Computed values

PdCuF6 [R-3], Cd substituting for Cu, 1 in 4 by r²SCAN (remark: doubtful: the cells may differ in a second way, such as a distortion that only some of them made, so their differences needn't come from the stated change) → density of states within about 0.4 eV of the Fermi level 0.175 states/eV per atom
Li2NiIn [F-43m] by r2SCAN+rVV10 → density of states within about 0.4 eV of the Fermi level 0.448 states/eV per atom
SrCu2O3 [Cmmm], Sc replacing Sr (Sc_Sr), 1 in 9 by r²SCAN → density of states within about 0.4 eV of the Fermi level 0.312 states/eV per atom
L10 NbIr, W replacing Nb (W_Nb), 6.25% W by r²SCAN → density of states within about 0.4 eV of the Fermi level 0.753 states/eV per atom
ZrOsAs [P31m], neutral Zr-on-Os antisite, 27-atom cell by HSE → density of states within about 0.4 eV of the Fermi level 0.350 states/eV per atom
MoCuAl4 [P4/mmm], Mn replacing Cu (Mn_Cu), 1 in 4 by HSE → density of states within about 0.4 eV of the Fermi level 0.393 states/eV per atom, spin polarisation near the Fermi level -7.12 %, net spin moment of the cell 6.132 μB, largest spin moment on one atom 4.110 μB
Y2Ir4CuP3 [P-4m2], C replacing P (C_P) (4-fold site), 1 in 12 by HSE → density of states within about 0.4 eV of the Fermi level 0.206 states/eV per atom
XA-type Fe2CoSi by HSE (remark: doubtful: the run may have ended in a false, metastable or unconverged electronic or spin state) → density of states within about 0.4 eV of the Fermi level 0.532 states/eV per atom, spin polarisation near the Fermi level -50.50 %, largest spin moment on one atom 3.018 μB
NbSn2Se3S3 [Cm] by r2SCAN+D3(BJ)-ATM → density of states within about 0.4 eV of the Fermi level 0.241 states/eV per atom, energy of mixing from NbSn2S6 and NbSn2Se6 in the C2/m structure -8.132 meV/atom
Au8Sn [I4/mmm] by GGA-PBEsol → density of states within about 0.4 eV of the Fermi level 0.332 states/eV per atom
D022 VPd3 [I4/mmm] by r²SCAN → density of states within about 0.4 eV of the Fermi level 0.905 states/eV per atom, spin polarisation near the Fermi level 36.58 %, largest spin moment on one atom 1.472 μB
Hf2Ge [I4/mcm] by r2SCAN+SOC → density of states within about 0.4 eV of the Fermi level 0.377 states/eV per atom